tetragonal WCaO4
functional: evGW0@r2SCAN
calculated band gap: 6.63 eV

CuCd2GaS4 [I-42m]
functional: PBEsol0
calculated band gap: 2.48 eV

C6H2Br2N2O [P212121], at 3 GPa
functional: BLYP+D3(BJ)
calculated band gap: 1.64 eV

C14H12N2O4 [P-1, #2], at 6 GPa
functional: HSE06+D3(BJ)
calculated band gap: 3.36 eV

Ca4N2BrI [R-3m, #166]
functional: DD-r2SCANH
calculated band gap: 3.97 eV

Pb5SrTe6 [C2/m, #12], +3% biaxial strain in the (001) plane, other dimensions held
functional: r2SCAN
calculated band gap: 1.40 eV

In2BiSb [P21/m], -0.75% biaxial strain in the (100) plane
functional: HSE06
calculated band gap: 0.00 eV

TaLu6O12 [R-3, #148], -3% biaxial strain in the (0001) plane
functional: r2SCAN
calculated band gap: 0.00 eV

Li2NaCs2Br5 [P1, #1], P1 order
functional: CAM-B3LYP
calculated band gap: 8.51 eV

GaCuY [C2/m, #12], on the lattice of YAgGa
functional: AM05
calculated band gap: 0.00 eV

anti-CdI2-type Ti2O, +1% uniaxial strain along [0001]
functional: PBEsol+U
calculated band gap: 0.00 eV

AuTa4C2As [P-6m2, #187]
functional: optB88-vdW
calculated band gap: 0.00 eV

TlCuSe2 [P-4m2, #115]
functional: BEEF-vdW
calculated band gap: 0.00 eV

CuZn3S4 [P-43m, #215]
functional: HSE06
calculated band gap: 0.00 eV

VBr2Cl [Ama2]
functional: HSE06
calculated band gap: 1.71 eV

Pt3NbS4Se4 [P-6m2, #187]
functional: LAK
calculated band gap: 0.00 eV